compound  space group  system  theory  remark  result  experiment
MgAg3  P63/mmc  -  PBE  -  lowest zone-centre optic mode frequency (negative when imaginary) 64.36 1/cm  -
Ba2HfMnO6  P4/mmm  -  PET-OMat-S (machine-learned potential)  not the ground state  lowest zone-centre optic mode frequency (negative when imaginary) 94.37 1/cm  -
SmLa  R-3m  -  PET-OMat-S (machine-learned potential)  -  lowest zone-centre optic mode frequency (negative when imaginary) 33.39 1/cm  -
ordered Sn0.75Si0.25S2  Immm  -  MACE-MPA-0 (machine-learned potential)  -  lowest zone-centre optic mode frequency (negative when imaginary) -238.7 1/cm  -
ZrS2  -  nanosheet, uniaxially strained in-plane by +4.8%, normal to a shortest lattice vector, remaining dimensions unchanged  GFN1-xTB (tight binding)  -  lowest zone-centre optic mode frequency (negative when imaginary) 124.5 1/cm  -
SrTi2SnO6  Fm-3m  -  MACE-MPA-0 (machine-learned potential)  -  lowest zone-centre optic mode frequency (negative when imaginary) -166.2 1/cm  -
ordered Si0.5Ge0.5  P3m1  biaxially strained by +1.5% in the (0001) plane  Tersoff (force field)  -  lowest zone-centre optic mode frequency (negative when imaginary) 98.11 1/cm  -
ordered GaAs0.25Sb0.75  P-43m  -  PBEsol  -  lowest zone-centre optic mode frequency (negative when imaginary) 54.56 1/cm  -
ordered Mg0.5Cd0.5F2  Cmmm  -  PBE  -  lowest zone-centre optic mode frequency (negative when imaginary) 63.35 1/cm  -
ordered Sc0.5In0.5N  R-3m  -  LDA  -  lowest zone-centre optic mode frequency (negative when imaginary) 137.3 1/cm  -
BeZnS2  P3m1  +3% biaxial strain in (0001), no Poisson relaxation  PBE  -  lowest zone-centre optic mode frequency (negative when imaginary) 113.7 1/cm; average high-frequency dielectric constant 5.478  -
LiPtAuGa  F-43m  -  PBE  -  lowest zone-centre optic mode frequency (negative when imaginary) 112.6 1/cm  -
ordered InSe0.5S0.5  Pmn21  -  PET-MAD-S 1.6 (machine-learned potential)  doubtful: it relaxed to a cell whose proportions differ from the given one's by over 8%  lowest zone-centre optic mode frequency (negative when imaginary) 38.22 1/cm  -
C11b TaNi2  -  -  PBEsol  -  lowest zone-centre optic mode frequency (negative when imaginary) 176.6 1/cm  -
Y2PbSnO6  R-3  -  LDA  -  lowest zone-centre optic mode frequency (negative when imaginary) 74.71 1/cm  -
NbP  I41md  biaxially strained by +0.5% in the (001) plane  PBEsol  -  lowest zone-centre optic mode frequency (negative when imaginary) 183.9 1/cm  -
6H-SiC  P63mc  started as P63mc (form 2)  PBE  -  lowest zone-centre optic mode frequency (negative when imaginary) 140.9 1/cm; average high-frequency dielectric constant 7.113  electronic permittivity = 6.52 (6H)
WNi2Al  Fm-3m  -  PBEsol  -  lowest zone-centre optic mode frequency (negative when imaginary) 152.4 1/cm  -
LaBiGa2O6  P4/mmm  -  SevenNet-l3i5 (machine-learned potential)  -  lowest zone-centre optic mode frequency (negative when imaginary) -172.2 1/cm  -
La2Cl3I3  Amm2  +0.75% uniaxial strain along [100]  PBE+D3(BJ)  -  lowest zone-centre optic mode frequency (negative when imaginary) 53.02 1/cm; average high-frequency dielectric constant 5.055  -
Hf4CN3  Pmmm  -  SevenNet-l3i5 (machine-learned potential)  -  lowest zone-centre optic mode frequency (negative when imaginary) 95.59 1/cm  -
SnSi5C6  Cm  -  SevenNet-l3i5 (machine-learned potential)  -  lowest zone-centre optic mode frequency (negative when imaginary) 129.4 1/cm  -
Tl2IBr  P4/mmm  -  SevenNet-0 (machine-learned potential)  -  lowest zone-centre optic mode frequency (negative when imaginary) -43.17 1/cm  -
zinc-blende InP  F-43m  -0.5% biaxial strain in the (001) plane  PBEsol+D3(BJ)  -  lowest zone-centre optic mode frequency (negative when imaginary) 312.0 1/cm  -